Calculated properties

| formula | case | method | remark | result |
|---|---|---|---|---|
| uncovered (0001) face of ruthenium | C atom (in C3H9Si; bonded to 3 H and Si) of reacted SiMe3Cl (split into C3H9Si (on Ru) and Cl (on Ru)), coverage = 0.99/nm2 | r²SCAN ΔSCF on r²SCAN+rVV10 geometries | not checked against measurements; other products may be lower | work-function-corrected C 1s BE shift (adsorbate-free surface Φ added) relative to C bonded to 3 H and Si in gas-phase TMSCl -1.58 eV; initial-state part of the C 1s shift (relative to C bonded to 3 H and Si in gaseous SiMe3Cl, after adding the adsorbate-free surface's work function) 0.71 eV; final-state (screening) part of the C 1s shift (relative to C bonded to 3 H and Si in gaseous SiMe3Cl, after adding the adsorbate-free surface's work function) -2.29 eV |
| O-covered Mo(110) (0.50 ML, threefold sites, 2×1) | C atom (bonded to 3 H and Si; one of 2 alike) of intact adsorbed SiMe2(NMe2)2, coverage = 0.89/nm2 | RPBE ΔSCF on r²SCAN+rVV10 geometries | not checked against measurements; the hole is probably overscreened in this small cell | C 1s core-electron binding energy shift (ΔCEBE) from C attached to 3 H and one Si in an isolated SiMe2(NMe2)2 molecule after adding the work function of the surface without adsorbate -0.60 eV |
| HfO2(-111) (monoclinic, hydroxylated, 2.3 terminal OH nm⁻² + 2.3 bridging OH nm⁻²) | C atom (bonded to 3 H and Al, and to Hf of the surface; one of 2 alike) of intact adsorbed AlMe3, coverage = 0.76/nm2 | r²SCAN ΔSCF on r²SCAN+rVV10 geometries | not checked against measurements | C 1s BE shift from the vapor-phase AlMe3 value for C with bonds to 3 H and Al -1.32 eV; initial-state contribution to the C 1s core-level shift relative to C bonded to 3 H and Al in gas-phase AlMe3 0.18 eV; final-state (screening) part of the C 1s shift (relative to C bonded to 3 H and Al in gaseous AlMe3) -1.50 eV |
| Si-I | substitutional C atom neighboring a substitutional In atom, charge -1, atom: C with 3 Si at 1.95 Å and 1 In at 2.31 Å, part of the defect | PBEsol ΔSCF on r²SCAN geometries | such values missed their lab check; one k-point can split like atoms by about 0.3 eV | C 1s XPS chemical shift vs. C on the Si site (q = 0) -0.93 eV |
| amorphous SiO2 with 4.1 OH per nm² | C atom (bonded to 3 H and Al; one of 2 alike) of intact adsorbed AlMe2(OiPr), coverage 0.69 per nm² | HSE06 ΔSCF on r²SCAN+rVV10 geometries | not checked against measurements; one small patch, and a learned potential made the glass; the surface is metastable, as it has a lower form; at best metastable, as a reacted form is lower | C 1s binding energy shift relative to C bonded to 3 H and Al in gas-phase AlMe2(OiPr) -0.64 eV |
| uncovered (110) face of tungsten | C atom (in C8H13Pt; bonded to 3 H and Pt) of reacted Pt(MeCp)Me3 (split into C8H13Pt (on W) and CH3 (on W)), coverage = 0.88/nm2 | PBEsol ΔSCF on r²SCAN+rVV10 geometries | not checked against measurements; other products may be lower | C 1s CLS vs. C bonded to 3 H and Pt in gaseous (CH3C5H4)Pt(CH3)3, aligned to the vacuum level by adding the adsorbate-free slab's work function -1.05 eV |
| clean amorphous InGaZnO4 surface | C atom (bonded to 4 C) of intact adsorbed dicobalt hexacarbonyl tert-butylacetylene, coverage = 0.86/nm2 | HSE06 ΔSCF on r²SCAN+rVV10 geometries | not checked against measurements; one small patch, and a learned potential made the glass | core-level C 1s binding-energy shift (relative to C bonded to 4 C in gaseous CCTBA) -0.18 eV |
| clean NiSi(010) slab (Miller indices referred to the Pnma cell with b shortest) | C atom (bonded to H and 2 C; one of 2 alike) of intact adsorbed Pt(MeCp)Me3, coverage = 0.89/nm2 | RPBE ΔSCF on r²SCAN+rVV10 geometries | not checked against measurements; the thin slab distorts; the surface is metastable, as it has a lower form; partly dissociated, with a bond stretched by over 18%; at best metastable, as a reacted form is lower | core-level C 1s binding-energy shift (relative to C bonded to H, 2 C and Pt in gaseous Pt(MeCp)Me3, 1.43, 1.43 and 2.33 Å from its heavy neighbours, after adding the adsorbate-free surface's work function) -1.45 eV |
| uncovered (111) face of iridium | C atom (in C14H17Ru; bonded to 2 H and C, and to Ir of the surface) of the adsorbed product of the step Ru(EtCp)2 → C14H17Ru* + H* (Ru(EtCp)2 dissociates at a C-H bond of an ethyl's CH3), coverage = 0.98/nm2 | r²SCAN ΔSCF on r²SCAN+rVV10 geometries | not checked against measurements; the product may have lower forms | core-level C 1s binding-energy shift (relative to C bonded to 2 H and 2 C in gaseous Ru(EtCp)2, after adding the adsorbate-free surface's work function) -1.77 eV; initial-state part of the C 1s shift (relative to C bonded to 2 H and 2 C in gaseous Ru(EtCp)2, after adding the adsorbate-free surface's work function) 1.25 eV; final-state (screening) part of the C 1s shift (relative to C bonded to 2 H and 2 C in gaseous Ru(EtCp)2, after adding the adsorbate-free surface's work function) -3.02 eV |
| clean α-Al2O3(0001) | C atom (bonded to 3 H and N; one of 4 alike) of intact adsorbed Hf(NEtMe)4, coverage = 0.73/nm2 | r²SCAN ΔSCF on r²SCAN+rVV10 geometries | not checked against measurements | C 1s core-level shift relative to C bonded to 3 H and one N in gas-phase Hf(NEtMe)4 -0.38 eV; ΔBE_initial-state(C 1s) vs. C bonded to 3 H and N in Hf(NEtMe)4(g) 0.43 eV; screening contribution to the C 1s binding energy shift with respect to C bound to 3 H and N in gaseous TEMAH -0.81 eV |
| uncovered (100) face of copper | C atom (in C3H9Si; bonded to 3 H and Si; one of 3 alike) of the adsorbed product of the step SiMe3(NMe2) → SiMe3* + NMe2*, coverage = 0.99/nm2 | r²SCAN ΔSCF on r²SCAN+rVV10 geometries | not checked against measurements; the product may have lower forms | C 1s binding energy plus the adsorbate-free surface's work function, minus the 1s binding energy of C bonded to 3 H and one Si in gas-phase Me3SiNMe2 -1.34 eV; initial-state contribution to the C 1s core-level shift relative to C bonded to 3 H and Si in gas-phase SiMe3(NMe2), with the work function of the adsorbate-free surface added 0.95 eV; electronic relaxation component of the C 1s core-electron binding energy (CEBE) shift from C coordinated by 3 H and one Si in gas-phase N,N-dimethyltrimethylsilylamine, corrected by adding the adsorbate-free substrate's work function -2.29 eV |
| hydroxyl-terminated bixbyite In2O3(111) with 3.4 bridging OH groups per square nanometer | C atom (in C2H5S; bonded to 3 H and C) of reacted EtSH (split into C2H5S (on In) and H (on O)), coverage = 0.56/nm2 | HSE06 ΔSCF on r²SCAN+rVV10 geometries | not checked against measurements; other products may be lower | C 1s core-level shift vs. C bonded to 3 H and C in gaseous EtSH -1.55 eV |